DFT-r2SCAN predicts that Sn4SbAsTe4 (space group R-3m) has a density of 6.38 g/cm³, a cohesive energy of 2.91 eV/atom and a states at Fermi level of 0.049 per eV per atom.
DFT-r2SCAN gives SrYS$_2$ (space group #166) a density of 4.18 g/cm³, an energy above competing phases of 22 meV/atom and a states at Fermi level of 0.25 per eV per atom.
DFT-r2SCAN gives Ca$_3$SbH(BH$_4$)$_2$ (space group #4) a density of 2.27 g/cm³, an energy above competing phases of 25 meV/atom and a cohesive energy of 3.37 eV/atom.
Measurements on ZrO2 (phase not stated) find a cohesive energy of 7.573 eV per atom (heats of formation). Measurements on ZrO2 (α, P21/c) find a density of 5.68 g/cm³. DFT-r2SCAN gives anatase-type zirconia (space group #141) a density of 4.75 g/cm³, an energy above competing phases of 48 meV/atom and a cohesive energy of 7.48 eV/atom.
DFT-r2SCAN predicts that Lu$_2$S (space group #166) has a density of 9.10 g/cm³, an energy above competing phases of 41 meV/atom, a cohesive energy of 5.21 eV/atom and a states at Fermi level of 0.74 per eV per atom.
DFT-PBE predicts that LiLuO$_2$ (space group #141) has a density of 7.28 g/cm³, an energy above competing phases of 7 meV/atom and a cohesive energy of 5.92 eV/atom.
DFT-r2SCAN gives TbAg2Si2 (space group I4/mmm, #139) a density of 7.79 g/cm³, an energy above competing phases of -12 meV/atom and a states at Fermi level of 0.19 per eV per atom.
r2SCAN+rVV10 predicts that CaTe$_2$Br (space group #164) has a density of 4.83 g/cm³, an energy above competing phases of 120 meV/atom and a cohesive energy of 3.40 eV/atom.
DFT-r2SCAN gives RuRhSb$_2$ (space group #14) (no spin) a density of 10.03 g/cm³, a cohesive energy of 4.58 eV/atom and a states at Fermi level of 0.152 per eV per atom.
r2SCAN+rVV10 gives bromine trifluoride (BrF$_3$) (space group #19) a density of 3.74 g/cm³ and a cohesive energy of 1.99 eV/atom.
r2SCAN+rVV10 gives Sn5SiO4(PO4)2 (space group Iba2) a density of 4.53 g/cm³ and a cohesive energy of 5.21 eV/atom.
When NiTe (NiAs type, P63/mmc) is measured, the density is 8.5 g/cm³ (X-ray density, X-ray powder diffraction). When NiTe (P63/mmc) is measured, the cohesive energy is 660 kJ/mol (heats of formation). r2SCAN+rVV10 predicts that nickel(II) telluride (NiTe) (space group #166) has a density of 7.84 g/cm³, an energy above competing phases of 63 meV/atom, a cohesive energy of 3.85 eV/atom and a states at Fermi level of 0.51 per eV per atom.